First-principles data

With DFT (r2SCAN), we obtain for ScMoB₂O₆ [No. 148] a volume of 10.0 Å³ per atom.

Calculations on CoMg₂B₂ [No. 55] with DFT (r2SCAN) yield a volume of 11.5 Å³ per atom.

With r²SCAN+U, we obtain for In₂NiGeO₆ [No. 165] a volume of 13.0 Å³ per atom.

With hybrid DFT (HSE06), we obtain for Sc₂NiO₅ [No. 12] a volume of 10.5 Å³ per atom.

With r²SCAN+rVV10, we obtain for Sn₃S₅ [No. 11] a volume of 23.9 Å³ per atom.

Calculations on Al₂LaPBr₆ [No. 13] with r²SCAN+rVV10 yield a volume of 32.5 Å³ per atom.

Calculations on Nb₂HfO₅ [No. 2] with DFT (r2SCAN) yield a volume of 13.9 Å³ per atom.

Calculations on Cu₅Ca₆PS₇ [No. 194] with DFT (r2SCAN) yield a volume of 19.4 Å³ per atom.

Calculations on VPtSbS₆ [No. 10] with HSE06+D3 yield a volume of 19.1 Å³ per atom.

With DFT (r2SCAN), we obtain for technetium(III) oxide [No. 167] a volume of 10.2 Å³ per atom.

Calculations on Sr4Tc5O15 [P4/m] with DFT (r2SCAN) yield a volume of 12.5 Å³ per atom.

With r²SCAN+rVV10, we obtain for GaZn₄AgV₂ [No. 123] a volume of 14.4 Å³ per atom.

Calculations on BeMn₃Nb₃Si₂ [No. 189] with DFT (r2SCAN) yield a volume of 14.2 Å³ per atom.

Calculations on Zn₃Ag₂SiAs₄ [No. 2] with DFT (r2SCAN) yield a volume of 20.6 Å³ per atom.

With r²SCAN+rVV10, we obtain for ZnScInSe4 [P21/m] a volume of 25.8 Å³ per atom.

Calculations on Sc2Sn3N4 [P-3m1] with r²SCAN+rVV10 yield a volume of 17.5 Å³ per atom.